monoclinic CsK₃Ag₂Sb₂ (cesium potassium silver antimonide) in Pm, monoclinic by DFT-PBEsol (remark: doubtful) -> directionally averaged hole effective mass (harmonic mean) 2.555 m_e
monoclinic MoOS₇W₃ in Pm, monoclinic by rVV10 -> directionally averaged hole effective mass (harmonic mean) 0.737 m_e, isotropic shear modulus μ (Hill approximation) 37.88 GPa, VRH-averaged elastic modulus E 93.99 GPa, maximum phonon frequency at Γ (simulation cell) 536.5 cm-1, W₃MoS₈–W₃MoO₈ mixing energy (Pmm2 endmembers as reference) 37.00 meV per atom, VRH Poisson's ratio 0.241
cubic RbCsO (rubidium cesium oxide) in F-43m, cubic by DFT (LDA) -> directionally averaged hole effective mass (harmonic mean) 2.064 m_e, isotropic shear modulus μ (Hill approximation) 8.53 GPa, VRH-averaged elastic modulus E 23.57 GPa, stiffness matrix element C11 76.56 GPa, stiffness matrix element C12 11.23 GPa
Cs2SnZn2Te4 in C2/m by SCAN+rVV10 -> directionally averaged hole effective mass (harmonic mean) 0.776 m_e
rhombohedral Zn₃ScAlS₆ (zinc scandium aluminum sulfide) in R3m, rhombohedral by rVV10 (remark: doubtful: the gap is so narrow that the bands may be inverted) -> directionally averaged hole effective mass (harmonic mean) 0.784 m_e
tetragonal Al₄As₂PSb in I-42m, tetragonal by SCAN -> directionally averaged hole effective mass (harmonic mean) 0.313 m_e
monoclinic Hf₂S₂Se₄Ti in C2, monoclinic by r²SCAN+rVV10 -> directionally averaged hole effective mass (harmonic mean) 0.269 m_e
tetragonal MgGa₂PbN₄ (magnesium gallium lead nitride) in I-42m, tetragonal by WC -> directionally averaged hole effective mass (harmonic mean) 0.219 m_e
PbHg4Se2Te3 in I-4m2 by DFT-r2SCAN (remark: doubtful: the gap is so narrow that the bands may be inverted) -> directionally averaged hole effective mass (harmonic mean) 0.095 m_e
monoclinic HgSSeTe₂Zn₃ in Cm, monoclinic by DFT-HSE06 -> directionally averaged hole effective mass (harmonic mean) 0.223 m_e, Hg₄SSeTe₂–Zn₄SSeTe₂ mixing energy (I-42m endmembers as reference) 3.613 meV per atom
GaAl4BP6 in Cm by PBEsol+D3(BJ) -> directionally averaged hole effective mass (harmonic mean) 0.371 m_e
In3Ga2Tl2P7 in R3m by DFT-r2SCAN -> directionally averaged hole effective mass (harmonic mean) 0.101 m_e
In3AlP3Sb in R3m by revTPSS -> directionally averaged hole effective mass (harmonic mean) 0.168 m_e
monoclinic K₂LaBiS₄ (potassium lanthanum bismuth sulfide) in P2/m, monoclinic by DFT-r2SCAN (remark: doubtful) -> directionally averaged hole effective mass (harmonic mean) 0.859 m_e
orthorhombic Lu₂S₂Te in Immm, orthorhombic by LAK -> directionally averaged hole effective mass (harmonic mean) 0.351 m_e
trigonal Ca₃S₂Se in P-3m1, trigonal by DFT-PBEsol -> directionally averaged hole effective mass (harmonic mean) 0.468 m_e, isotropic shear modulus μ (Hill approximation) 39.29 GPa, VRH-averaged elastic modulus E 96.23 GPa, stiffness matrix element C11 107.8 GPa, stiffness matrix element C12 29.64 GPa
monoclinic InGa₃Al₂N₆ (indium gallium aluminum nitride) in Cm, monoclinic by DFT-r2SCAN -> directionally averaged hole effective mass (harmonic mean) 0.529 m_e
trigonal CdHg₄Zn₃S₈ (cadmium mercury zinc sulfide) in P3m1, trigonal by r²SCAN+D4 -> directionally averaged hole effective mass (harmonic mean) 0.336 m_e
orthorhombic YMoN₃ (yttrium molybdenum nitride) in Ama2, orthorhombic by DFT-r2SCAN -> directionally averaged hole effective mass (harmonic mean) 0.832 m_e
rhombohedral BeCd₃SeTe₃ in R3m, rhombohedral by DFT-r2SCAN -> directionally averaged hole effective mass (harmonic mean) 0.259 m_e
rhombohedral Be₃MgS₂Te₂ in R3m, rhombohedral by DFT-PBEsol -> directionally averaged hole effective mass (harmonic mean) 0.394 m_e, isotropic shear modulus μ (Hill approximation) 26.82 GPa, VRH-averaged elastic modulus E 70.22 GPa, stiffness matrix element C11 105.4 GPa, stiffness matrix element C12 35.93 GPa
YAgTe2 in C2/m by vdW-DF-cx -> directionally averaged hole effective mass (harmonic mean) 0.206 m_e
triclinic Br₃Cl₂ILi₆ in P1, triclinic by PBEsol+D3 (remark: doubtful) -> directionally averaged hole effective mass (harmonic mean) 1.458 m_e
monoclinic Cu₂CoCrO₄ (copper cobalt chromium oxide) in C2/m, monoclinic by HISS (remark: doubtful) -> directionally averaged hole effective mass (harmonic mean) 5.654 m_e
orthorhombic Cu₂GeMgSe₂Te₂ in Fmm2, orthorhombic by HISS -> directionally averaged hole effective mass (harmonic mean) 0.316 m_e, MgCu₂GeSe₄–MgCu₂GeTe₄ mixing energy (I-42m endmembers as reference) 19.78 meV per atom
rhombohedral BrH₂La in R-3m, rhombohedral by r²SCAN+D3(BJ) -> directionally averaged hole effective mass (harmonic mean) 0.570 m_e
ZnAlCl4 in P-1 by optB88-vdW (remark: doubtful) -> directionally averaged hole effective mass (harmonic mean) 4.313 m_e
NaLiCd2I6 in Cm by r²SCAN+D3(BJ) (remark: doubtful) -> directionally averaged hole effective mass (harmonic mean) 0.741 m_e
trigonal HfSnPtS₆ (hafnium tin platinum sulfide) in P312, trigonal by r²SCAN+rVV10 (remark: doubtful) -> directionally averaged hole effective mass (harmonic mean) 1.108 m_e
trigonal CsLaMo₂O₈ (cesium lanthanum molybdenum oxide) in P-3m1, trigonal by BEEF-vdW (remark: doubtful) -> directionally averaged hole effective mass (harmonic mean) 4.086 m_e
SnHg2Zn2Te5 in R3m by r²SCAN+D3(BJ) -> directionally averaged hole effective mass (harmonic mean) 0.256 m_e
HgSiSbH in P3m1 by r²SCAN+rVV10 (remark: doubtful) -> directionally averaged hole effective mass (harmonic mean) 0.265 m_e